Simulation summary

According to rev-vdW-DF2//r2SCAN+rVV10, the etch step (*Si)Si(OH)3 + H2O(g) → *SiH + Si(OH)4(g) (H2O breaking the last Si-Si back bond; once the site has reacted with 2 H2O) on mono-H-terminated Si(100)-(2×1) (one H bonded to each dimer atom) (periodic surface cell, 1.18 nm² in area) (remark: not checked against measurements) has an energy of adsorption before the reaction step (negative if bound) of -0.42 eV, an energy change of reaction, separated reactants to products after desorption of -0.99 eV, a ΔE_rxn (separated reactants → adsorbed products, before desorption) of -1.33 eV and a desorption energy (E_des) of the gas-phase product of 0.34 eV. According to HSE06-D3(BJ)//r2SCAN+rVV10 with a ωB97M-V cluster correction, the etch step (*O)3Hf(OH) + HCl(g) → (*O)3HfCl + H2O(g) (HCl replacing OH; Hf in place of the reacting Si atom) on α-cristobalite SiO2(101) with 4.9 single silanols per nm² (1.63 nm² cell) (remark: not checked against measurements; a lower adsorbed state, with the proton already passed, may exist) has an energy change on adsorption of the intact reactant (negative if bound) of -0.53 eV.